Q: What does SOGGA11 give for a Co_Au center (site 4 of 4) in tetragonal Au9CuIn2 (P4/mmm, no. 123) (1 of 18 replaced) (remark: doubtful: it includes the strain energy of another functional's geometry)?
A: The ΔE_sub is 0.5 eV.

Task: estimate the GGA-PBEsol result for a Ge_Sn center (site 1 of 7) in triclinic Co2Sn13 (P-1, no. 2) (1 of 26 replaced).
Answer: ΔE_sub 0.0 eV

Task: estimate the PET-OMat-S+D3(BJ) (machine-learned potential) result for Au substituting for Cu in Cu2ZnSiSe4 (Pmn21) (1 in 8).
Answer: ΔE_sub 0.7 eV

Q: What does GGA-PBEsol give for a Pt_Ni center in rhombohedral Mg2Ni3B (R-3m, no. 166) (1 of 12 replaced)?
A: The ΔE_sub is -0.8 eV.

Task: estimate the r2SCAN meta-GGA result for F substituting for O (site 3 of 4) in PdCuP2O7 (C2) (1 in 21) (remark: not the ground state; doubtful: it includes the strain energy of another functional's geometry).
Answer: ΔE_sub -0.3 eV

Q: What does r2SCAN meta-GGA give for a Sn_Bi center in monoclinic YTl2BiS4 (P2/m, no. 10) (1 of 4 replaced)?
A: The ΔE_sub is 0.4 eV.

Q: What does PET-OMat-S (machine-learned potential) give for a Cd_In center (12-fold site) in tetragonal HfCoIn5 (P4/mmm, no. 123) (1 of 20 replaced)?
A: The ΔE_sub is -0.2 eV.

Q: What does r2SCAN meta-GGA give for a Pt_Cu center in tetragonal ZrRh2Cu (P4/mmm, no. 123) (1 of 8 replaced)?
A: The ΔE_sub is -0.8 eV.

Q: What does GGA-PBEsol give for a Br_Cl center in tetragonal cesium sodium iron chloride (I4/mmm, no. 139) (1 of 18 replaced)?
A: The ΔE_sub is 0.4 eV.

Q: What does HSE06 hybrid DFT give for a S_O center (site 4 of 4) in orthorhombic Cu2InGaO4 (Imm2, no. 44) (1 of 16 replaced) (remark: doubtful: it includes the strain energy of another functional's geometry)?
A: The ΔE_sub is 2.7 eV.

Q: What does r2SCAN meta-GGA give for a Ti_Sc center in tetragonal ScNbAs (P4/nmm, no. 129) (1 of 8 replaced)?
A: The ΔE_sub is 0.7 eV.

Task: estimate the r2SCAN meta-GGA result for Zn substituting for Al in Sc3RhAl3Si2 (P-62m) (1 in 9).
Answer: ΔE_sub 0.3 eV

Q: What does PET-OMat-S (machine-learned potential) give for an Y_Ti center (12-fold site) in tetragonal Ti5Se4 (I4/m, no. 87) (1 of 15 replaced)?
A: The ΔE_sub is 1.2 eV.

Q: What does PET-OMAD-S (machine-learned potential) give for a W_V center in tetragonal Cd2InVAs4 (I-4, no. 82) (1 of 4 replaced)?
A: The ΔE_sub is 1.1 eV.

Task: estimate the MACE-MPA-0 (machine-learned potential) result for an Au_Ge center in rhombohedral GeAs2Te4 (R-3m, no. 166) (1 of 4 replaced) (remark: doubtful: it includes the strain energy of another functional's geometry).
Answer: ΔE_sub 0.4 eV

Task: estimate the HSE06 hybrid DFT result for a Pb_In center (6-fold site) in trigonal Pt2In3 (P-3m1, no. 164) (1 of 18 replaced).
Answer: ΔE_sub 1.2 eV

Task: estimate the GGA-PBEsol result for an In_Sn center (site 3 of 3) in monoclinic AuCu7Sn8 (P2/m, no. 10) (1 of 16 replaced).
Answer: ΔE_sub 0.1 eV

Q: What does optB88-vdW give for Bi substituting for Pt in B20 PtAl (P213) (1 in 16) (remark: doubtful: it includes the strain energy of another functional's geometry)?
A: The ΔE_sub is 4.7 eV.

Task: estimate the r2SCAN+SOC result for Nb substituting for Sc in Sc2ZnAl3 (R-3m) (1 in 8) (remark: doubtful: it includes the strain energy of another functional's geometry).
Answer: ΔE_sub 0.6 eV

Task: estimate the BEEF-vdW result for a Pd_Cu center (14-fold site) in rhombohedral Cu17In2 (R-3m, no. 166) (1 of 34 replaced) (remark: doubtful: it includes the strain energy of another functional's geometry).
Answer: ΔE_sub -0.6 eV

Q: What does GGA-PBEsol give for a La_Ca center in tetragonal Ca2Pt7GaSi3 (I-4m2, no. 119) (1 of 4 replaced)?
A: The ΔE_sub is -0.5 eV.

Task: estimate the GGA-PBEsol result for a Si_C center in antiperovskite Co3SnC (1 of 7 replaced).
Answer: ΔE_sub 0.6 eV

Task: estimate the r2SCAN+rVV10 result for a Pd_Pt center (next to 3 Ca, 3 In, 1 La and 4 Pt) in hexagonal CaLaPt4In2 (P-6m2, no. 187) (1 of 16 replaced).
Answer: ΔE_sub 0.1 eV

Task: estimate the r2SCAN meta-GGA result for Co substituting for Cu in Rh2PtCuAl8 (C222) (1 in 4) (remark: doubtful: the cells may differ in a second way, such as a distortion that only some of them made, so their differences needn't come from the stated change).
Answer: ΔE_sub -0.7 eV